DFT results

formula; case; theory; remark; result
wurtzite AlN with Gd on 41.7% of the cation sites; stress-free, one quasi-random Al28Gd20N48 cell, uniform polarization reversal through the layered hexagonal structure; r2SCAN+rVV10; not checked against measurements; "switching barrier Eb 199.5 meV per formula unit; reaction energy of polarization switching, E_final − E_initial, without dopant rearrangement -8.6 meV per formula unit"
Ti-doped wurtzite Al0.67Sc0.33N with Ti on 12.5% of cation sites and charge-compensating vacancies on 4.17% of cation sites; 0 GPa, one Al24Sc16Ti6N48 quasirandom supercell, lowest of the unconstrained ferroelectric switching paths found, 48 formula units; HSE06 on r2SCAN+rVV10 geometries; "not checked against measurements; the saddle is unconfirmed"; switching barrier Eb 10.7 meV per formula unit
polar orthorhombic (Pca21) HfO2 with Y on 12.5% of the cation sites and compensating vacancies on 3.12% of the O sites; stress-free cell, one SQS of composition Hf28Y4O62, uniform +P to -P reversal, polar ↔ spacer layers; LDA; not checked against measurements; "switching barrier Eb 46.4 meV per formula unit; reaction energy of polarization switching, E_final − E_initial, without dopant rearrangement 43.9 meV per formula unit; Ps = ΔP/2 along the c axis 43.3 μC cm⁻²"
Ti-doped polar orthorhombic HfO2 (Pca2₁) with Ti on 6.25% of cation sites; -2% biaxially strained (001) film, disorder represented by a single Hf30Ti2O64 SQS, concerted polarization flip along the tetragonal pathway; PBEsol; not checked against measurements; "switching barrier Eb 86.7 meV per formula unit; reaction energy of polarization switching, E_final − E_initial, without dopant rearrangement 2.0 meV per formula unit; Ps = ΔP/2 along the c axis 61.6 μC cm⁻²"
polar orthorhombic (Pca21) ZrO2 with Ni on 9.38% of the cation sites and compensating vacancies on 4.69% of the O sites; 0 GPa, one Zr29Ni3O61 quasirandom supercell, lowest of the unconstrained ferroelectric switching paths found, 32 formula units; r2SCAN+rVV10; "not checked against measurements; its saddle is one of uniform reversal"; switching barrier Eb 15.4 meV per formula unit
GaN (wurtzite), Ca content 12.5% and Hf content 12.5% of cation sites; stress-free, one Ga36Ca6Hf6N48 SQS, homogeneous ferroelectric reversal along the path through the layered-hexagonal nonpolar reference; PBEsol; not checked against measurements; "switching barrier Eb 257.5 meV per formula unit; reaction energy of polarization switching, E_final − E_initial, without dopant rearrangement -2.7 meV per formula unit; Ps = ΔP/2 along the c axis 118.6 μC cm⁻²"
polar o-ZrO2 co-doped on the cation sublattice with Y (3.12%) and Nb (3.12%); zero stress, single Zr30YNbO64 SQS, homogeneous polarization switching via Pbcm, O ions crossing the cation planes; HSE06 on r2SCAN+rVV10 geometries; not checked against measurements; switching barrier Eb 161.7 meV per formula unit
polar orthorhombic (Pca21) HfO2 with La on 6.25% of the cation sites, Sc on 6.25% of the cation sites and compensating vacancies on 3.12% of the O sites; stress-free, one quasi-random Hf28La2Sc2O62 cell, uniform polarization reversal with the polar and spacer layers swapping roles; r2SCAN+rVV10; not checked against measurements; "switching barrier Eb 63.0 meV per formula unit; reaction energy of polarization switching, E_final − E_initial, without dopant rearrangement 22.9 meV per formula unit; Ps = ΔP/2 along the c axis 44.1 μC cm⁻²"
wurtzite GaN doped with 8.33% Lu on the cation sites; (0001) film, equibiaxial strain -2%, one SQS realization (Ga44Lu4N48), lowest unconstrained path found for polarization switching in 48 f.u.; r2SCAN; not checked against measurements; switching barrier Eb 109.2 meV per formula unit
wurtzite Al0.75Sc0.25N with Y on 12.5% of the cation sites; stress-free, one quasi-random Al30Sc12Y6N48 cell, lowest unconstrained path found for polarization reversal in 48 formula units; PBEsol; not checked against measurements; switching barrier Eb 49.0 meV per formula unit
polar orthorhombic (Pca21) Hf0.5Zr0.5O2 with Ba on 6.25% of the cation sites and compensating vacancies on 3.12% of the O sites; 0 GPa, one Hf15Zr15Ba2O62 quasirandom supercell, lowest of the unconstrained ferroelectric switching paths found, 32 formula units; PBEsol; "not checked against measurements; the path passes a structure below both polar states"; switching barrier Eb 24.1 meV per formula unit
polar orthorhombic (Pca2_1) ZrO2, Ga on 3.12% of cation sites, Sc on 3.12% of cation sites, compensating O vacancies on 1.56% of O sites; zero stress, single Zr30GaScO63 SQS, homogeneous polarization switching via the tetragonal phase; r2SCAN; not checked against measurements; "switching barrier Eb 36.4 meV per formula unit; reaction energy of polarization switching, E_final − E_initial, without dopant rearrangement 30.3 meV per formula unit; Ps = ΔP/2 along the c axis 44.7 μC cm⁻²"
polar orthorhombic (Pca21) Hf0.5Zr0.5O2 with Ni on 6.25% of the cation sites and compensating vacancies on 3.12% of the O sites; zero stress, single Hf15Zr15Ni2O62 SQS, homogeneous polarization switching via the tetragonal phase; PBEsol; "not checked against measurements; the tetragonal structure is distorted"; "switching barrier Eb 48.1 meV per formula unit; reaction energy of polarization switching, E_final − E_initial, without dopant rearrangement 9.4 meV per formula unit; Ps = ΔP/2 along the c axis 45.9 μC cm⁻²"
polar orthorhombic (Pca21) Hf0.5Zr0.5O2 with Mg on 3.12% of the cation sites and compensating vacancies on 1.56% of the O sites; 0% biaxially strained (111) film, disorder represented by a single Zr16Hf15MgO63 SQS, concerted polarization flip along the tetragonal pathway; r2SCAN+rVV10; not checked against measurements; "switching barrier Eb 49.0 meV per formula unit; reaction energy of polarization switching, E_final − E_initial, without dopant rearrangement 10.6 meV per formula unit; Ps = ΔP/2 along the c axis 49.5 μC cm⁻²; Ps along the film normal 28.9 μC cm⁻²"
polar orthorhombic (Pca21) HfO2 with Sc on 18.8% of the cation sites and compensating vacancies on 4.69% of the O sites; 0 GPa, one Hf26Sc6O61 quasirandom supercell, lowest of the unconstrained ferroelectric switching paths found, 32 formula units; r2SCAN; "not checked against measurements; the polar phase is strongly distorted; a more distorted form of the stress-free polar phase is lower"; switching barrier Eb 44.8 meV per formula unit
wurtzite Al0.75Sc0.25N doped with 8.33% B on the cation sites; (0001) film, equibiaxial strain 0%, one SQS realization (Al32Sc12B4N48), lowest unconstrained path found for polarization switching in 48 f.u.; r2SCAN+rVV10; not checked against measurements; switching barrier Eb 55.8 meV per formula unit
wurtzite GaN doped with 25% Sc on the cation sites; ε = -3% (biaxial), (0001) film, Ga36Sc12N48 SQS supercell, collective wurtzite-to-wurtzite inversion via the layered-hexagonal geometry; r2SCAN+rVV10; not checked against measurements; "switching barrier Eb 563.6 meV per formula unit; reaction energy of polarization switching, E_final − E_initial, without dopant rearrangement 1.4 meV per formula unit"
wurtzite AlN doped with 4.17% B on the cation sites; (0001) film, equibiaxial strain -1%, one SQS realization (Al46B2N48), lowest unconstrained path found for polarization switching in 48 f.u.; r2SCAN+rVV10; not checked against measurements; switching barrier Eb 91.5 meV per formula unit
polar o-HfO2 co-doped on the cation sublattice with Y (3.12%) and Nb (3.12%); zero stress, single Hf30YNbO64 SQS, homogeneous polarization switching via Pbcm, O ions crossing the cation planes; LDA; not checked against measurements; "switching barrier Eb 158.1 meV per formula unit; reaction energy of polarization switching, E_final − E_initial, without dopant rearrangement 0.3 meV per formula unit; Ps = ΔP/2 along the c axis 67.3 μC cm⁻²"
GaN (wurtzite), Ca content 16.7% and Zr content 16.7% of cation sites; 0 GPa, one Ga32Ca8Zr8N48 quasirandom supercell, lowest of the unconstrained ferroelectric switching paths found, 48 formula units; r2SCAN+rVV10; not checked against measurements; switching barrier Eb 65.5 meV per formula unit
polar orthorhombic (Pca21) ZrO2 with Si on 3.12% of the cation sites and uncompensated vacancies on 3.12% of the O sites; stress-free, one quasi-random Zr31SiO62 cell, uniform polarization reversal through the tetragonal structure; PBEsol; not checked against measurements; "switching barrier Eb 30.5 meV per formula unit; reaction energy of polarization switching, E_final − E_initial, without dopant rearrangement 16.0 meV per formula unit; Ps = ΔP/2 along the c axis 51.1 μC cm⁻²"
polar orthorhombic (Pca21) ZrO2 with Sr on 3.12% of the cation sites and compensating vacancies on 1.56% of the O sites; 0% biaxially strained (111) film, disorder represented by a single Zr31SrO63 SQS, concerted polarization flip along the tetragonal pathway; PBEsol; not checked against measurements; "switching barrier Eb 37.6 meV per formula unit; reaction energy of polarization switching, E_final − E_initial, without dopant rearrangement 23.1 meV per formula unit; Ps = ΔP/2 along the c axis 49.0 μC cm⁻²"
wurtzite GaN doped with 16.7% Lu on the cation sites; (0001) film, equibiaxial strain +2%, one SQS realization (Ga40Lu8N48), lowest unconstrained path found for polarization switching in 48 f.u.; PBEsol; not checked against measurements; switching barrier Eb 81.5 meV per formula unit
polar orthorhombic (Pca2_1) HfO2, Al on 6.25% of cation sites, Ti on 3.12% of cation sites, compensating O vacancies on 1.56% of O sites; zero stress, single Hf29Al2TiO63 SQS, homogeneous polarization switching via the tetragonal phase; r2SCAN; "not checked against measurements; the tetragonal structure is distorted"; "switching barrier Eb 66.5 meV per formula unit; reaction energy of polarization switching, E_final − E_initial, without dopant rearrangement 43.8 meV per formula unit; Ps = ΔP/2 along the c axis 42.5 μC cm⁻²"